DFT results

[PBEsol on HSE06 geometries] zinc blende Si0.5Ge0.5, Re substituting for Si, ordered alloy, charge +1, total spin 1, pseudo-Td (remark: another electronic state than HSE06's; not a gapped ground state in this method): net spin on all the Ge atoms = 0.55 electrons, net spin on all the Re atoms = 0.80 electrons, net spin on all the Si atoms = 0.65 electrons
[hybrid DFT (HSE06)] monoclinic ZrO2, Ge–Si defect pair (Ge_Zr–Si_Zr), defect charge -1, electron spin 1/2, point symmetry ~C1 (remark: this charge is never the stable one): net spin on all the Ge atoms = 0.48 electrons, net spin on all the O atoms = 0.48 electrons, net spin on all the Si atoms = 0.00 electrons, net spin on all the Zr atoms = 0.04 electrons
[hybrid DFT (HSE06)] tetragonal GeO2, Si–vacancy defect pair (Si_Ge–Va_Ge), q = -2, S = 1, approximate C1 symmetry: net spin on all the Ge atoms = -0.03 electrons, net spin on all the O atoms = 2.04 electrons, net spin on all the Si atoms = -0.01 electrons